* Na2CdSnS4 [Pc]: r2SCAN, for one domain at 0 K size of the longitudinal piezoelectric coefficient d along c 29.2 pC/N
* Cr2TbKO8 [P2_12_12_1, No. 19]: r2SCAN, for one domain at 0 K size of the longitudinal piezoelectric coefficient d along c 0.0 pC/N
* InPS4 [I-4]: r2SCAN+rVV10, for one domain at 0 K size of the longitudinal piezoelectric coefficient d along c 0.0 pC/N
* V2O5 [Pna2_1, No. 33]: r2SCAN, for one domain at 0 K size of the longitudinal piezoelectric coefficient d along c 15.1 pC/N
* Cs2PbCl2F2 [I4/mmm]: a symmetry test for piezoelectricity size of the longitudinal piezoelectric coefficient d along c 0.0 pC/N, largest coupling of a longitudinal thickness vibration 0.0 %, largest longitudinal piezoelectric strain coefficient 0.0 pC/N, largest longitudinal piezoelectric stress coefficient 0.00 C/m², largest longitudinal piezoelectric voltage coefficient 0 mV m/N, hydrostatic piezoelectric coefficient 0.0 pC/N
* Li2CaSiO4 [Pmn21]: r2SCAN, for one domain at 0 K size of the longitudinal piezoelectric coefficient d along c 7.8 pC/N
* ZrHfO4 [I-4m2, No. 119]: r2SCAN, for one domain at 0 K size of the longitudinal piezoelectric coefficient d along c 0.0 pC/N
* CsV3O12Se2 [P6_3, No. 173]: r2SCAN, for one domain at 0 K size of the longitudinal piezoelectric coefficient d along c 1.7 pC/N
* C2HN3 [Cc, No. 9]: r2SCAN, for one domain at 0 K size of the longitudinal piezoelectric coefficient d along c 0.3 pC/N
* KIn(OH)4 [C2]: r2SCAN, for one domain at 0 K size of the longitudinal piezoelectric coefficient d along c 0.0 pC/N
* chalcopyrite AlLiTe2: r2SCAN+rVV10, for one domain at 0 K size of the longitudinal piezoelectric coefficient d along c 0.0 pC/N
* Rb2SiO3 [Cmcm, No. 63]: a symmetry test for piezoelectricity size of the longitudinal piezoelectric coefficient d along c 0.0 pC/N, largest coupling of a longitudinal thickness vibration 0.0 %, largest longitudinal piezoelectric strain coefficient 0.0 pC/N, largest longitudinal piezoelectric stress coefficient 0.00 C/m², largest transverse coefficient e31,f of a clamped film 0.00 C/m², largest longitudinal piezoelectric voltage coefficient 0 mV m/N